Calculated properties

Crystal, Space group, Case, Method, Result
Pd₂CaSb, Pnma, "Ba_Ca defect, 1 in 8", r2SCAN+SOC, density of states within about 0.4 eV of the Fermi energy 0.305 states/eV per atom
C15 Co₂Ti, Fd3̄m, "In_Ti defect, 1 in 8", HSE03, density of states within about 0.4 eV of the Fermi energy 0.947 states/eV per atom
Pd₁₂MnSb₃, P4/mmm, -, DFT (PBEsol), density of states within about 0.4 eV of the Fermi energy 0.455 states/eV per atom; DOS spin polarization near E_F -1.72 %; largest atomic spin magnetic moment 4.067 Bohr magnetons
MoZrHfS₆, P312, -, rev-vdW-DF2, density of states within about 0.4 eV of the Fermi energy 0.613 states/eV per atom; G_Hill 30.35 GPa; polycrystalline Young's modulus (Hill) 73.56 GPa; Poisson's ratio (Hill) 0.212
CuTi₅Sb₃, P6₃/mcm, "Ge_Sb defect, 1 in 12", r2SCAN+SOC, density of states within about 0.4 eV of the Fermi energy 0.696 states/eV per atom
AlMn₂B₂, P4/mbm, "Re_Mn defect, 1 in 12", DFT (r2SCAN), density of states within about 0.4 eV of the Fermi energy 0.360 states/eV per atom; DOS spin polarization near E_F 53.87 %; net spin magnetization integrated over the cell 5.905 Bohr magnetons; largest atomic spin magnetic moment 1.120 Bohr magnetons
SnGa₃Zn₄La₂, C222, -, DFT (PBEsol), density of states within about 0.4 eV of the Fermi energy 0.277 states/eV per atom
La₈GeTe₄S₃, R3̄m, "neutral V_Te defect (site 2 of 2), 32-atom cell", DFT (r2SCAN), density of states within about 0.4 eV of the Fermi energy 0.513 states/eV per atom
Ta2N, P-31m, -, rMS-RPBEl, density of states within about 0.4 eV of the Fermi energy 0.368 states/eV per atom
Bi₃SnLa₈Te₄, R3̄m, "neutral V_La defect (next to 3 Bi and 3 Te), 32-atom cell", hybrid DFT (HSE06), density of states within about 0.4 eV of the Fermi energy 0.242 states/eV per atom
Pd5Al6, C2/m, "neutral Pd-on-Al antisite (13-fold site), 33-atom cell", DFT (PBEsol), density of states within about 0.4 eV of the Fermi energy 0.349 states/eV per atom
MoPt2-type Pt₂W, -, -, hybrid DFT (HSE06), density of states within about 0.4 eV of the Fermi energy 0.403 states/eV per atom